Computed values

Task: estimate the GGA-PBEsol result for CeWO4 (C2/c).
Answer: mean distance from the W site to its 4 nearest neighbours 1.914 Å

Task: estimate the r²SCAN result for W2Hf2C3 (C2/m).
Answer: mean distance from the W site to its 4 nearest neighbours 2.128 Å